Simulation summary

## Cm₂SiAt₂ (space group P3̄m1, no. 164)
r²SCAN+rVV10 results
CIE L*: 57
CIELAB a*: -3
CIELAB yellow-blue coordinate b*: 2
C* (CIELAB color): 4